Sc4AuZnGa2 (R-3m) was studied in r²SCAN, where its average QTAIM atomic volume of Sc equals 11.9 Å^3, its average QTAIM atomic volume of Au equals 29.2 Å^3, its average QTAIM atomic volume of Zn equals 22.9 Å^3 and its average QTAIM atomic volume of Ga equals 25.7 Å^3.
Within r²SCAN, the La-Y-Co compound LaY₂Co₆ (P6/mmm) is found to have an average QTAIM atomic volume of La of 21.1 Å^3, an average QTAIM atomic volume of Y of 15.8 Å^3 and an average QTAIM atomic volume of Co of 18.7 Å^3.
Within r²SCAN, Rh2CuAl (Fm-3m) is found to have an average QTAIM atomic volume of Rh of 18.1 Å^3, an average QTAIM atomic volume of Cu of 10.3 Å^3 and an average QTAIM atomic volume of Al of 5.3 Å^3.
Within r2SCAN+rVV10, Ag₂MgP₂S₆ (C2/c) is found to have an average QTAIM atomic volume of Ag of 21.2 Å^3, an average QTAIM atomic volume of Mg of 5.8 Å^3, an average QTAIM atomic volume of P of 11.2 Å^3 and an average QTAIM atomic volume of S of 26.3 Å^3.
Within r²SCAN, the ytterbium scandium tantalum oxide Yb₂ScTaO₆ (P2₁/c) is found to have an average QTAIM atomic volume of Yb of 13.7 Å^3, an average QTAIM atomic volume of Sc of 8.3 Å^3, an average QTAIM atomic volume of Ta of 9.2 Å^3 and an average QTAIM atomic volume of O of 12.8 Å^3.
Within r²SCAN, the nickel silver silicide Ni₂AgSi₄ (R3̄m) is found to have an average QTAIM atomic volume of Ni of 13.2 Å^3, an average QTAIM atomic volume of Ag of 19.1 Å^3 and an average QTAIM atomic volume of Si of 13.5 Å^3.
the rubidium rhenium chloride RbReCl₆ (R3̄) was studied in r2SCAN+rVV10, where its average QTAIM atomic volume of Rb equals 27.0 Å^3, its average QTAIM atomic volume of Re equals 12.3 Å^3 and its average QTAIM atomic volume of Cl equals 27.5 Å^3.
Within r²SCAN, Nd₁₀Au₃As₈O₁₀ (I4/m) is found to have an average QTAIM atomic volume of Nd of 18.2 Å^3, an average QTAIM atomic volume of Au of 25.7 Å^3, an average QTAIM atomic volume of As of 26.7 Å^3 and an average QTAIM atomic volume of O of 15.2 Å^3.
AgAlSeS (I212121) was studied in r²SCAN, where its average QTAIM atomic volume of Ag equals 22.2 Å^3, its average QTAIM atomic volume of Al equals 5.7 Å^3, its average QTAIM atomic volume of Se equals 33.8 Å^3 and its average QTAIM atomic volume of S equals 29.5 Å^3.
Within r²SCAN, Bi2ZnTiO6 (Amm2) is found to have an average QTAIM atomic volume of Bi of 20.1 Å^3, an average QTAIM atomic volume of Zn of 9.3 Å^3, an average QTAIM atomic volume of Ti of 7.7 Å^3 and an average QTAIM atomic volume of O of 13.6 Å^3.
Within r2SCAN+U, BaCoCm₂O₅ (Immm) is found to have an average QTAIM atomic volume of Ba of 23.8 Å^3, an average QTAIM atomic volume of Co of 8.9 Å^3, a mean atomic basin volume of curium from Bader analysis of 17.0 Å^3 and an average QTAIM atomic volume of O of 13.1 Å^3.
the Y-Pt-Ga compound Y₃Pt₃Ga₈ (C2/m) was studied in r²SCAN, where its average QTAIM atomic volume of Y equals 15.2 Å^3, its average QTAIM atomic volume of Pt equals 24.7 Å^3 and its average QTAIM atomic volume of Ga equals 16.6 Å^3.
Within r2SCAN+rVV10, Cs₂GeP₂ (Ibam) is found to have an average QTAIM atomic volume of Cs of 39.6 Å^3, an average QTAIM atomic volume of Ge of 15.9 Å^3 and an average QTAIM atomic volume of P of 36.3 Å^3.
In(NH₃)F₃ (Aem2) was studied in r2SCAN+rVV10, where its average QTAIM atomic volume of In equals 11.3 Å^3, its average QTAIM atomic volume of N equals 15.5 Å^3, its average QTAIM atomic volume of H equals 3.0 Å^3 and its average QTAIM atomic volume of F equals 16.3 Å^3.
Within r²SCAN, the zirconium iridium carbide Zr₃IrC (Cmcm) is found to have an average QTAIM atomic volume of Zr of 14.5 Å^3, an average QTAIM atomic volume of Ir of 28.8 Å^3 and an average QTAIM atomic volume of C of 14.9 Å^3.
the La-Mn-Sn compound La₃Mn₄Sn₄ (Immm) was studied in r²SCAN, where its average QTAIM atomic volume of La equals 24.1 Å^3, its average QTAIM atomic volume of Mn equals 17.9 Å^3 and its average QTAIM atomic volume of Sn equals 32.3 Å^3.
Within r2SCAN+rVV10, the rubidium scandium telluride RbSc₅Te₈ (C2/m) is found to have an average QTAIM atomic volume of Rb of 31.8 Å^3, an average QTAIM atomic volume of Sc of 11.7 Å^3 and an average QTAIM atomic volume of Te of 43.6 Å^3.
Within r²SCAN, La2CuIn7 (P4mm) is found to have an average QTAIM atomic volume of La of 26.5 Å^3, an average QTAIM atomic volume of Cu of 18.4 Å^3 and an average QTAIM atomic volume of In of 26.7 Å^3.
the Y-Ni-Ga compound Y₄Ni₃Ga₁₆ (P4/mmm) was studied in r²SCAN, where its average QTAIM atomic volume of Y equals 15.1 Å^3, its average QTAIM atomic volume of Ni equals 14.5 Å^3 and its average QTAIM atomic volume of Ga equals 18.3 Å^3.
Within r2SCAN+rVV10, C₁₃H₁₀BrN₃ (P2₁) is found to have an average QTAIM atomic volume of C of 10.0 Å^3, an average QTAIM atomic volume of H of 6.6 Å^3, an average QTAIM atomic volume of N of 13.1 Å^3 and an average QTAIM atomic volume of Br of 34.5 Å^3.
Hf6Pd7Ga16 (Fm-3m) was studied in r²SCAN, where its average QTAIM atomic volume of Hf equals 16.1 Å^3, its average QTAIM atomic volume of Pd equals 18.7 Å^3 and its average QTAIM atomic volume of Ga equals 15.2 Å^3.
the erbium bismuth chloride ErBiCl₆ (C2) was studied in r2SCAN+rVV10, where its average QTAIM atomic volume of Er equals 14.2 Å^3, its average QTAIM atomic volume of Bi equals 20.2 Å^3 and its average QTAIM atomic volume of Cl equals 33.4 Å^3.
HfN (P63/mmc) was studied in r²SCAN, where its average QTAIM atomic volume of Hf equals 11.7 Å^3 and its average QTAIM atomic volume of N equals 11.5 Å^3.
K2C4O2S2·2H2O (P21/c) was studied in r2SCAN+rVV10, where its average QTAIM atomic volume of K equals 20.1 Å^3, its average QTAIM atomic volume of H equals 2.6 Å^3, its average QTAIM atomic volume of C equals 9.0 Å^3, its average QTAIM atomic volume of O equals 18.7 Å^3 and its average QTAIM atomic volume of S equals 31.1 Å^3.